Crystal, Space group, Case, Functional, Result
YRhAl, Pnma, -, DFT-r2SCAN, mass per unit volume 6.35 g/cm^3; cohesive energy per atom 5.34 eV per atom; total DOS at the Fermi energy 0.548 per eV per atom
Ti3AlH, Pm-3m, -, DFT-r2SCAN, E_form -0.41 eV per atom
Ba2LaAuO6, C2/m, -, DFT-r2SCAN, net spin moment 0.00 μB/atom
CsCo2S2, I4/mmm, "double counting: fixed, kelvin: 600", "PBEsol+DMFT at 600 K with a fixed double counting, paramagnetic", "energy gap from paramagnetic DMFT 0.0 eV; mass enhancement m*/m from DFT+DMFT 3.3; γ_DMFT per f.u. 56.5 mJ/(mol K²); maximum persistent local moment μ_loc (one Cartesian component, paramagnetic DMFT) 1.4 μB; largest single-axis instantaneous local moment from dynamical mean-field theory 1.87 μB"
Ti2MoAl, P4/mmm, -, DFT-r2SCAN, mass per unit volume 5.66 g/cm^3; E_hull (compound itself excluded from the hull) -17 meV/atom; cohesive energy per atom 5.01 eV per atom; total DOS at the Fermi energy 0.58 per eV per atom
Ca2MnTaO6, P2_1/m, -, r²SCAN+U, net spin moment 0.00 μB/atom
BaTe2O6, Cmcm, -, r²SCAN+rVV10, E_form -1.75 eV per atom
CsCrTe2, R-3m, -, DFT-PBE, E_form -0.52 eV per atom
Ta3V2Si3C, P63/mcm, -, DFT-PBE, atomic volume 13.5 A^3/atom
Ba2Eu2Hf3O10, I4/mmm, -, DFT-PBE, calculated direct band gap 0.25 eV
NaFe2O4, P-1, -, r²SCAN+U, mass per unit volume 3.94 g/cm^3; E_hull (compound itself excluded from the hull) 56 meV/atom
Ni2V4O13, C2/m, -, r²SCAN+U, atomic volume 13.8 A^3/atom
Sc7Cl12, R3, -, DFT-r2SCAN, degree of spin polarisation of a current flowing in the best direction 0.0 %; maximal altermagnetic spin-splitting energy 0.00 eV; average AM spin splitting 0.000 eV
Pb3C12ClF5, P1, -, DFT-r2SCAN, mass per unit volume 5.06 g/cm^3; E_hull (compound itself excluded from the hull) 29 meV/atom; cohesive energy per atom 6.02 eV per atom
Sr4Fe3PtO12, Im-3m, -, DFT-PBE, mass per unit volume 6.35 g/cm^3; E_hull (compound itself excluded from the hull) 45 meV/atom; cohesive energy per atom 5.04 eV per atom; total DOS at the Fermi energy 0.08 per eV per atom
MnSiF6 (manganese fluosilicate), P312, -, r²SCAN+U, mass per unit volume 3.62 g/cm^3